Calculated properties

We ran LDA on rhombohedral Ni-Pd compound NiPd in No. 166 and found that its ΔE_f is 0.08 eV/atom.
When a neutral vacant manganese site (site 1 of 2) in tetragonal spinel Mn3O4 (supercell of 28 atoms) is calculated with PBE (remark: not the ground state), the net magnetic moment of the simulation cell (spin only) is 44.99 Bohr magnetons and the largest local spin magnetic moment μ_spin is 3.855 Bohr magnetons.
We ran PBE+D3 on a nanosheet of tetradymite-type Bi2SeTe2 in No. 166 (3 layers thick) and found that its electron affinity χ is 4.72 eV.
When zinc-blende AlAs(1 1 0) in No. 216 (10.0 Å slab) is calculated with PBEsol, the calculated band gap is 0.78 eV. Experimentally, bulk AlAs (zincblende, F-43m) has a band gap of 2.15 eV (300 K, indirect, excitonic gap, photoluminescence).
When monoclinic Hf-Zr-Au-Cu compound Hf2Zr2AuCu(1 0 0) in No. 12 (11.2 Å slab) is calculated with PET-MAD-S 1.6 (machine-learned potential), the γ_surf is 2.48 J m⁻².
We ran PET-OMat-S (machine-learned potential) on a (0 1 0)-oriented surface of orthorhombic In2AlN3 (indium aluminum nitride) in No. 44 (15.2 Å slab) and found that its γ_surf is 1.48 J m⁻².
When B2 RbBr(1 1 0) (8.6 Å slab) is calculated with PBE+D3, the electron affinity χ is 1.57 eV.
We ran PET-MAD-S 1.6 (machine-learned potential) on rhombohedral In5PAs3Sb in No. 160 and found that its stiffness matrix element C44 is 21.61 GPa, its ν_VRH is 0.306, its empirically predicted hardness H_V is 3.658 GPa, its speed of sound (longitudinal, polycrystalline) is 3.989 km s⁻¹, its transverse elastic wave velocity in the polycrystal is 2.111 km s⁻¹ and its Debye temperature derived from elastic moduli is 228.5 K.
When rhombohedral Mo2P2O in No. 166 is calculated with r2SCAN, the electronic density of states near the Fermi level (within about 0.2 eV) is 0.511 states/eV per atom.
We ran LDA on SiGe5 in I-4m2 and found that its ΔE_f is 0.01 eV/atom.
When a nanosheet of monoclinic CoNiBr4 (cobalt nickel bromide) in No. 10 (2 layers thick) is calculated with rev-vdW-DF2, the total magnetic moment per atom is 0.81 μB/atom.
When a (1 0 0)-oriented surface of orthorhombic GaAl2P3 (gallium aluminum phosphide) in No. 44 (5.8 Å slab) is calculated with BLYP+D3(BJ), the electron affinity χ is 4.61 eV.